Simulation summary

the reaction Mo(C6H6)2* → Mo(C6H6)* + C6H6* on Si-terminated tetragonal MoSi2(112) precovered with 1.2 C6H6 per nm² (1.65 nm² cell) was studied in optB88-vdW//rev-vdW-DF2 (remark: the same calculation in rev-vdW-DF2 missed its lab check on clean surfaces' barriers; an adsorbed state may be short-lived; the path may rise further; only an estimate, as no saddle converged), where its forward activation barrier from the adsorbed reactant equals 0.05 eV.
Within rev-vdW-DF2, the reaction Rh(hfac)(CO)2* → Rh(CF3C(O)CC(CF3)O)(CO)2* + H* on Rh(211) precovered with 5.6 O per nm² (1.78 nm² cell, hfac: hexafluoroacetylacetonate) (remark: this method missed its lab check on clean surfaces' barriers) is found to have a forward activation barrier from the adsorbed reactant of 1.44 eV and a saddle-point energy with respect to the gaseous reactant of -0.69 eV.
Within rev-vdW-DF2, the reaction Si2Cl6* → 2 SiCl3* on Si-terminated C54-TiSi2(111) precovered with 8.8 Si per nm² (1.36 nm² cell) (remark: this method missed its lab check on clean surfaces' barriers; DFT didn't follow the whole path) is found to have a forward activation barrier from the adsorbed reactant of 1.04 eV, an ETS − E(separately adsorbed products) of 2.10 eV and a saddle-point energy with respect to the gaseous reactant of 0.49 eV.
Within r2SCAN+rVV10//rev-vdW-DF2, the reaction Ni(iPr-dad)2* → Ni(CH3CH(CH3)NCHCHNC(CH3)CH3)(iPr-dad)* + H* on Ni/Si-terminated NiSi(111) precovered with 2.6 H per nm² (1.54 nm² cell, iPr-dad: 1,4-diisopropyl-1,4-diazabutadiene) (remark: the same calculation in rev-vdW-DF2 missed its lab check on clean surfaces' barriers) is found to have a forward activation barrier from the adsorbed reactant of 0.12 eV.
Ir(Me-amd)(CO)2(ads) → Ir(CH3NC(CH3)NCH2)(CO)2(ads) + H(ads) on the Ir(111) surface precovered with 15.5 Zn atoms per nm² (1.61 nm² cell, Me-amd: N,N'-dimethylacetamidinate) was studied in rev-vdW-DF2 (remark: this method missed its lab check on clean surfaces' barriers), where its forward activation barrier from the adsorbed reactant equals 1.61 eV, its saddle-point energy with respect to the gaseous reactant equals 0.31 eV and its transition-state energy relative to that on the clean surface, both referenced to the gas phase equals 3.22 eV.
the reaction HCOOH* → HCOO* + H* on Mo(110) precovered with 3.6 PF3 per nm² (1.12 nm² cell) was studied in RPBE//rev-vdW-DF2, where its forward activation barrier from the adsorbed reactant equals 0.60 eV, its ETS − E(separately adsorbed products) equals 1.74 eV and its transition-state energy relative to that on the clean surface, both referenced to the gas phase equals 0.00 eV.
Within r2SCAN+rVV10//rev-vdW-DF2, the reaction Ru(cymene)(chd)* → Ru(cymene)* + chd* on Ru(10-15) precovered with 0.6 cymene per nm² (1.69 nm² cell, chd: 1,3-cyclohexadiene, cymene: p-cymene) (remark: the same calculation in rev-vdW-DF2 missed its lab check on clean surfaces' barriers; an adsorbate's ring lies on the surface, and has nearly left its metal; it may split as it lands; the barrier may be far too high, as the path may not begin at the reactant's lowest pose; the layer rearranges into a higher form than its reference, and a lower one may exist; close to its periodic image, so may depend on the cell's size; the search may have missed a lower arrangement of the layer) is found to have a forward activation barrier from the adsorbed reactant of 0.99 eV.
the conversion of the adsorbed aluminum complex Al(acac)(CH3) to Al(CH3)* and acac* on RuAl(110) terminated by a plane of aluminum and ruthenium atoms (acac: acetylacetonate) was studied in r2SCAN+rVV10//rev-vdW-DF2 (remark: the same calculation in rev-vdW-DF2 missed its lab check; DFT didn't follow the whole path; the slab's lower magnetic state isn't used), where its forward activation barrier from the adsorbed reactant equals 0.82 eV.
Within optB88-vdW//rev-vdW-DF2, the reaction Al(CH3CH(CH2)CH3)3* → Al(CH3CH(CH2)CH3)2* + CH3CH(CH2)CH3* on Al/Ni-terminated NiAl(110) precovered with 1.2 iPr-dad per nm² (1.64 nm² cell, iPr-dad: 1,4-diisopropyl-1,4-diazabutadiene) (remark: the same calculation in rev-vdW-DF2 missed its lab check on clean surfaces' barriers) is found to have a forward activation barrier from the adsorbed reactant of 0.33 eV.
breakdown of Co(CH2CHCH2)(CO)3 already adsorbed on Co/Si-terminated CoSi2(110) into Co(CH2CHCH2)(CO)2* and CO* was studied in rev-vdW-DF2 (remark: this method missed its lab check; an adsorbed state has a lower form, perhaps behind a barrier; DFT didn't follow the whole path), where its forward activation barrier from the adsorbed reactant equals 0.14 eV.
Within r2SCAN+rVV10//rev-vdW-DF2, MoOCl4(ads) → MoCl4(ads) + O(ads) on Mo3Si(110) (Si termination, I precoverage 5.2 nm⁻²) (1.35 nm² cell) (remark: the same calculation in rev-vdW-DF2 missed its lab check on clean surfaces' barriers; the layer rearranges into a higher form than its reference, and a lower one may exist) is found to have a forward activation barrier from the adsorbed reactant of 1.53 eV and a saddle-point energy with respect to the gaseous reactant of -1.15 eV.